Computed values

Compound & Symmetry & Case & Theory & Remark & Highest-frequency Γ mode without LO–TO splitting [cm^-1] & experimental value \\
\hline
HfRuPtSi2 & I-4m2 & - & PET-OMat-S (machine-learned potential) & without LO-TO splitting & 558 & - \\
delta-gallium monoselenide & - & (0001)-plane biaxial strain: +2.4% & r²SCAN+D3(BJ)-ATM & without LO-TO splitting & 300 & unstrained GaSe (ε, P-6m2): highest zone-centre phonon 308 cm⁻¹ (298 K, A1' mode, Raman) \\